* MgAg4Al (space group Amm2, No. 38): r²SCAN ε1 at 633 nm -13, imaginary part of the dielectric constant at a wavelength of 633 nm 12